MgO [Fm-3m], Ga on Mg's site next to Li on Mg's site, charge 0, atom: Ga with 6 O at 1.99 to 2.08 Å, part of the defect
functional: r2SCAN
Bader charge of Ga (ground state): 1.91 e

In-Ga-Zn oxide (amorphous, 2:1:2 metal atomic ratio), In atom (neighbours O at 2.07, 2.08, 2.15, 2.20 and 2.21 Å; nearest metal Zn at 2.97 Å; 7.35 Å from the defect) at an O vacancy holding one H (charge 0; as H on metal; the missing O was bonded to 2 Ga and 1 Zn; nearest metals Ga at 1.7 Å, Zn at 1.9 Å, Ga at 2.3 Å, Zn at 3.0 Å and In at 3.4 Å)
functional: r2SCAN
remark: a learned potential made the glass; it may ionize in a larger cell; this form is never the stable one in HSE06
net s spin on the atom (in its PAW sphere): 0.003 electrons
net p spin on the atom (in its PAW sphere): 0.000 electrons
net d spin on the atom (in its PAW sphere): 0.000 electrons

Ni-terminated δ-Ni₂Si(100) (axes b < a < c) precovered with 5.7 Cl per nm² with adsorbed atomic H, supercell area of 1.05 nm²
functional: r2SCAN+rVV10//rev-vdW-DF2
remark: the same calculation in rev-vdW-DF2 missed its lab check on clean surfaces
formation energy (against H2(g)): -0.39 eV
change in adsorption energy from the clean surface (positive if weaker): -0.05 eV

gallium nitride, Ca–Si complex (Ca_Ga–Si_Ga), net charge 0 e
functional: r2SCAN
remark: such values missed their lab check, which had only other elements
initial-state Ga 2p binding-energy shift from the perfect crystal (one atom 2.7 Å from the defect's centre): 0.11 eV
initial-state Ga 2p binding-energy shift from the perfect crystal (one atom 4.1 Å from the defect's centre): 0.24 eV
initial-state Ga 2p binding-energy shift from the perfect crystal (mean over 3 atoms 4.2 Å from the defect's centre): 0.25 eV
initial-state Ga 2p binding-energy shift from the perfect crystal (one atom 4.8 Å from the defect's centre): 0.17 eV

perovskite (BaTiO₃)_8 containing 1 Ba-site Bi and 1 Ti-site Sc, stress-free crystal modeled by one SQS with R3m symmetry, pseudocubic lattice constants a ≤ b ≤ c
functional: r2SCAN+rVV10
remark: this method missed its lab check; the cell is polar, so this may be a frozen ferroelectric's response
soft-mode frequency along a: 49 cm-1
soft-mode frequency along b: 49 cm-1
soft-mode frequency along c: 49 cm-1
soft-mode share of the ionic permittivity along a: 0.21
soft-mode share of the ionic permittivity along b: 0.21
soft-mode share of the ionic permittivity along c: 0.21

CoCl₂(101̄4) slab with one more CoCl₂ unit, reaction CoH* + Cl* → CoHCl(g) at the added Co atom (originally bonded to 4 Cl), 1.49 nm² supercell
functional: HSE06-D3(BJ)//r2SCAN+rVV10
remark: not checked against measurements; a structure isn't fully relaxed
desorption energy of the etch product: 1.58 eV

germanium, S–Sn complex (S_Ge–Sn_Ge), net magnetization 0 μB (q = +2), 1 μB (q = +1)
functional: r2SCAN
remark: depends on the cell's size
mass-weighted displacement ΔQ between the charge states (+2/+1): 1.03 amu^½ Å
largest displacement of an atom between the charge states (+2/+1): 0.04 Å

carbon [Fd3̄m], C–H complex (Cᵢ–Hᵢ), charge 0, Cs symmetry, local vibrational mode: the 2nd highest of 7, shared by the defect's C and H
functional: PBEsol at r2SCAN's lattice
harmonic wavenumber: 1838 cm-1

aluminum (111) (clean starting surface, added chlorine coverage 10.9 nm⁻²), recoil ejection of AlCl from the surface, kick along the outward normal to the group fragment of 1 Al and 1 Cl as a whole with ligands that it shared with its neighbours, which has 7 Al-Al and 1 Cl-Al bonds to the surface and whose Al lies 5.66 Å below the highest atom, 0.83 nm² cell at 0 K
functional: r2SCAN molecular dynamics
remark: this method missed its lab check on differences between elements' cohesive energies; it passes close to another atom; the threshold for a recoil of one of its atoms alone could be quite different
threshold recoil energy: 3.06 eV
ratio of the threshold recoil energy to the frozen-atom removal energy: 1.21

Pca2_1 ZrO₂:Mg with 3.12% Mg on the cation sublattice and 1.56% compensating plus 1.56% uncompensated V_O on the O sublattice, stress-free, one Zr₃₁MgO₆₂ SQS, homogeneous ferroelectric reversal along the tetragonal-mediated path
functional: PBEsol
remark: the same calculation in r2SCAN+rVV10 missed its lab check; real films switch at far lower fields
intrinsic coercive field from the path's steepest slope (forward): 8.4 MV/cm
intrinsic coercive field from the path's steepest slope (backward): 7.1 MV/cm

SiGe:Se (F-43m, N_Se = 3.7×10²⁰ cm⁻³, 1.56% of Si sites), periodically doped ordered alloy, neutral dopants in the -43m-symmetric configuration, cell held at the pristine r2SCAN size and shape, no spin-orbit interaction
functional: LAK on r2SCAN geometries
remark: not checked against measurements; its carriers are neither clearly free nor bound; the conduction band edge is ill-defined
shift on doping of the lowest level into which the conduction band edge splits: -0.256 eV
spectral weight of the lowest level into which the conduction band edge splits: 27 %
shift on doping of the second-lowest level into which the conduction band edge splits: 0.012 eV
spectral weight of the second-lowest level into which the conduction band edge splits: 47 %
shift on doping of the third-lowest level into which the conduction band edge splits: 0.134 eV
spectral weight of the third-lowest level into which the conduction band edge splits: 24 %

monoclinic hafnia, In–Sc complex (In_Hf–Sc_Hf), charge -1, spin 1/2, about C1 symmetry, nucleus: O with 2 Hf at 2.01 to 2.12 Å and 1 In at 2.11 Å, 2.93 Å from the atom with the most spin
functional: r2SCAN on HSE06 geometries
remark: a lower, rearranged state exists; in a test radical the isotropic part was over 25% off the all-electron value
isotropic ¹⁷O hyperfine coupling a: -6.61 MHz
axial ¹⁷O hyperfine coupling b (A∥ = a + 2b): -6.13 MHz

amorphous In-Ga-Zn oxide (In:Ga:Zn = 2:1:3), O atom (bonded to 2 In, 1 Ga and 1 Zn at 1.88 to 2.23 Å), defect-free, quenched sample 5
functional: HSE06 on r2SCAN geometries
remark: such values missed their lab check; a learned potential made the glass
quadrupole coupling C_Q of ¹⁷O: -1.89 MHz

clean Cu(100) surface, band of the symmetric C-H stretch of CH3 bonded to N (2 modes per cell) at the reacting site after the step SiMe3(NMe2) → SiMe3* + NMe2*, 1.0 nm² surface cell
functional: rev-vdW-DF2
remark: such values missed their lab check in r2SCAN+rVV10; the product may have lower forms
harmonic wavenumber (intensity-weighted mean): 2824 cm-1

(010)-oriented β-Ga₂O₃ with a hydroxylated surface (terminal OH: 5.8 × 10¹⁴ cm⁻², bridging OH: 5.8 × 10¹⁴ cm⁻²), Ga atom (in C4H10GaO3; bonded to 2 C, and to 2 O of the surface) of the adsorbed product of the step O-GaEt2* + O3 → O-GaEt(CH2CH2-OOOH)* (earlier: GaEt3 binds at O-H and loses Et as C2H6), adsorption density 0.73 nm⁻²
functional: PBEsol ΔSCF on r2SCAN+rVV10 geometries
remark: its lab check passed, but had no case like this; the product may have lower forms
core-level Ga 2p3/2 binding-energy shift (relative to the substrate's own line): -0.38 eV

•C≡Si3 defect near the interface of SiO₂ on polar-face 4H-SiC in model 2, 0.8 Å into the 4H-SiC from interface 2, the C face, (000-1), of 4H-SiC against SiO2, total charge 0, reaction: C• + H2 → C-H + H
functional: HSE06
remark: one path at one site in one model; this method missed its lab check
reverse barrier: 0.16 eV

brookite TiO2 with 1 Pb for Ti and 1 O vacancy in 8 formula units, lowest arrangement found, stress-free
functional: r2SCAN+rVV10
remark: this method missed its lab check; the rutile cell is partly reconstructed; these methods wrongly put other TiO2 phases below rutile; the brookite cell's phonons weren't tested
energy relative to the rutile phase: -7.2 meV per formula unit

B substituting for Si at the coincidence interface of tetragonal MoSi₂(110) with Ta-terminated WC-type TaN(0001), one solute per 0.71 nm² of interface, lattice-matched at 4:9 surface cells with a 0.1° twist, mismatch strain of 2.8% and 2.5% taken up by TaN
functional: r2SCAN
remark: not checked against measurements; an idealized interface, with no sites tried inside the TaN; the host has moments that may be an artifact; the conductor would break within itself first
free-surface segregation energy from a substitutional site in bulk MoSi2 (negative if bound) (solute on the MoSi2 fracture surface): -0.32 eV

Si(100)-(2×1), with one H on each dimer atom, those unreacted Si-H bonds that were held in place (5 per cell) around the step Si-H* + Hf(NEt2)4 → Si-Hf(NEt2)3* + HNEt2, 1.2 nm² cell
functional: finite-field PBEsol
remark: not checked against measurements; the product may have lower forms; each bond is taken as a local mode
summed infrared intensity of their stretches (after the step, field normal to the surface): 46 km/mol

amorphous In-Zn oxide (In:Zn = 2:1), O atom (neighbours Zn at 2.02 Å (which has 4 O), In at 2.20 Å (6 O), In at 2.20 Å (5 O), In at 2.34 Å (6 O)), defect-free, quenched sample 6, 1 eV broadening, energy scale calibrated to ZnO's measured peak
functional: r2SCAN with a full core hole
remark: not checked against measurements; a learned potential made the glass
peak cross-section of the O K-edge absorption (1st of 3 peaks): 1.07 Mb
peak cross-section of the O K-edge absorption (2nd of 3 peaks): 0.86 Mb
peak cross-section of the O K-edge absorption (3rd of 3 peaks): 0.70 Mb

In-Ga-Zn oxide (amorphous, 1:3:2 metal atomic ratio), O atom (bonded to 2 Ga and 1 Zn at 1.82 to 1.97 Å), no defects, quench #6
functional: HSE06 on r2SCAN geometries
remark: such values missed their lab check; a learned potential made the glass
quadrupole coupling C_Q of ¹⁷O: 5.86 MHz

V_O near the interface of SiO₂ on Si₀.₅Ge₀.₅(001), Si₀.₅Ge₀.₅ lattice-matched in plane to Si, a-SiO₂ side, 0.4 Å from interface 1, site with 2 Si nearest neighbors
functional: r2SCAN
remark: one site in one model; shallow levels aren't counted
stable charge across the gap of Si0.5Ge0.5: 0.00 e

In-Ga-Zn oxide (amorphous, 1:3:6 metal atomic ratio), O atom (bonded to 1 Ga and 3 Zn; 3.64 Å from the defect) at interstitial H (charge -1; as a hydroxyl; nearest metals Ga at 2.3 Å, Zn at 2.3 Å, Zn at 2.6 Å, Zn at 2.7 Å and Zn at 2.8 Å)
functional: HSE06 on r2SCAN geometries
remark: such values missed their lab check; a learned potential made the glass; metals trap two of the electrons, and in HSE06 such forms are almost never as stable as charge +1
quadrupole coupling C_Q of ¹⁷O: 1.80 MHz

HCOOH(ad) → COOH(ad) + H(ad) on EtCp/Mo(110) (EtCp precoverage 2.3 × 10¹⁴ cm⁻²), supercell area of 1.75 nm²
functional: harmonic transition-state theory on RPBE//rev-vdW-DF2
remark: the barrier may be far too high, as the path may not begin at the reactant's lowest pose; any barrier to entering the layer is left out
log10 of the reaction probability per collision from the gas (300 °C, if the layer doesn't block it): -6.0

a single Sn adatom at an A step (with a square microfacet) of Ir(111)
functional: PBEsol
remark: the same calculation in r2SCAN+rVV10 missed its lab check on barriers
hopping barrier on the upper terrace: 0.146 eV
hopping barrier along the step's foot: 0.604 eV
barrier for descending the step by a hop, from its upper edge: 0.131 eV
Ehrlich-Schwoebel barrier by a hop (descent saddle less terrace saddle): 0.006 eV

monoclinic zirconium dioxide [P2₁/c], Ge at the Zr position, neutral defect, directionally averaged
functional: PBEsol (partly with r2SCAN force constants) + T-matrix and Boltzmann transport
remark: the same calculation in r2SCAN missed its lab check; the host's anharmonic force constants fit less well than usual
lattice thermal conductivity at 300 K (1e17 defects/cm³): 10.7 W/(m K)
lattice thermal conductivity at 300 K (1e18 defects/cm³): 10.7 W/(m K)
lattice thermal conductivity at 300 K (1e19 defects/cm³): 10.6 W/(m K)
lattice thermal conductivity at 300 K (1e20 defects/cm³): 9.77 W/(m K)
lattice thermal conductivity at 300 K (1e21 defects/cm³): 6.54 W/(m K)

ferroelectric o-phase (Pca21) ZrO₂ (111) layer between two grounded Ru (0001) contacts, 6 cation planes thick, hcp Ru strained to fit the film, abrupt single-domain model, polarization counted from cubic fluorite, with 1/2 O removed and 1/2 F added for each outermost cation at its top interface, polarized away from the top interface
functional: PBEsol on r2SCAN+rVV10 geometries
remark: not checked against measurements
shift of the top interface's electron barrier from the stoichiometric interface's: -0.21 eV

clean Ta(110) surface, C atom (in C6H18HfN3; bonded to 3 H and N; C-N 1.44 Å) of the adsorbed product of the step Hf(NMe2)4 → Hf(NMe2)3* + NMe2*, adsorption density 0.81 nm⁻²
functional: r2SCAN ΔSCF on r2SCAN+rVV10 geometries
remark: its lab check passed, but had no case like this; the product may have lower forms; the hole is probably overscreened in this small cell; a charge-transfer final state, so the main line may lie higher
core-level C 1s binding energy (from the Fermi level, calibrated to one measured line): 285.78 eV

tetragonal (P42/nmc) ZrO2 with Sr on 3.12% of the cation sites, compensating vacancies on 1.56% of the O sites and uncompensated vacancies on 1.56% of the O sites, stress-free, one quasi-random Zr31SrO62 cell
functional: PBEsol
remark: the same calculation in r2SCAN+rVV10 missed its lab check
mean static permittivity (at fixed strain): 57.2
lowest principal static permittivity (at fixed strain): 22.8
middle principal static permittivity (at fixed strain): 68.4
highest principal static permittivity (at fixed strain): 80.3

the aqueous oxidation of the Si-Sb bond of SiF3-SbH2 (a cluster model of antimony-doped silicon) by HO2⁻, 3 further explicit waters, etchant at 1 mol/L, multistep oxidation
functional: ωB97M-V/SMD//B3LYP-D4
remark: this method missed its lab check
Gibbs energy barrier at 25 °C (largest rise from the reactants or any minimum reached first): 24.9 kJ/mol
log10 of the Eyring rate per bond in s⁻¹ (25 °C, 1 mol/L of etchant): 8.4

In-Ga-Zn oxide (amorphous, 3:2:1 metal atomic ratio), In atom (bonded to 6 O at 2.11 to 2.56 Å), no defects, quench #3
functional: r2SCAN
remark: such values missed their lab check, which had only other elements; a learned potential made the glass
quadrupole coupling C_Q of ¹¹⁵In: 97 MHz
field-gradient asymmetry η: 0.77

clean Rh(111) surface, band of the antisymmetric Rh-O stretch of O bonded to C and three Rh (mixed with the skeletal bend at Rh bonded to O and 9 Rh; the lower in wavenumber of 2 such; one mode per cell) at the reacting site before the step OMe* + H* → MeOH (earlier: MeOH dissociates at a bond to H), 1.0 nm² surface cell
functional: r2SCAN+rVV10
mean length of the stretching bonds: 2.134 Å
Cartesian force constant between the bond's two atoms (along the bond): 4.3 eV/Å²
share of the named motion in the band: 62 %